Calculated properties

Calculations on a neutral N atom on Si's site in H-covered Si(001)-2×1, strained by −1.5% in its plane (2.29 nm² cell) with r2SCAN+rVV10 yield a mean N–host bond distance at a ninth-layer site of 1.83 Å and an average N–host bond length in the top atomic layer with the site's H removed of 1.81 Å.